Calculated properties

reaction between surface-bound ZnF and H that leaves Zn and HF adsorbed on the (110) plane of molybdenum / harmonic transition-state theory on RPBE//rev-vdW-DF2 (remark: probably too high; only an estimate, as no saddle converged) / common logarithm of the rate constant of the forward reaction in s⁻¹ per site, at 200 °C and unit coverages 0.6 / common logarithm of the rate constant of the forward reaction in s⁻¹ per site, at 300 °C and unit coverages 3.1 / common logarithm of the rate constant of the forward reaction in s⁻¹ per site, at 400 °C and unit coverages 4.9 / log₁₀(k_−1/s⁻¹), reverse step, per site with θ = 1 for each reacting adsorbate, T = 300 °C 13.1
the reaction Ru(cyclo[CCH2CH2CHCHCH2CH2CH])(CO)3* → Ru(CO)3* + cyclo[CCH2CH2CHCHCH2CH2CH]* on Ru(0001) / harmonic transition-state theory on r²SCAN+rVV10//rev-vdW-DF2 (remark: the same calculation in rev-vdW-DF2 missed its lab check on barriers; a ligand is bound by another atom than usual; the saddle is mainly another motion than the bond's breaking) / log10 k_fwd (s⁻¹) at 200 °C 11.7 / log10 k_fwd (s⁻¹) at 300 °C 11.8 / log10 k_fwd (s⁻¹) at 400 °C 11.9